DFT results

the a-Sc0.6Ca0.4O1.3/GaN interface was studied in r2SCAN with hybrid band edges (remark: a learned potential made the glass), where its hole barrier equals 0.927 eV.